Computed values

Q: What does r2SCAN+rVV10 give for C6H5NH2 adsorbed on bare Pt(111) (adsorbed without dissociation, 0.94/nm²)?
A: The shortest bond length between an C atom of the adsorbate and an Pt atom of the surface is 2.13 Å, the largest C-C bond length change, adsorbed minus free molecule is 0.097 Å and the largest C-N bond length change upon adsorption is -0.038 Å.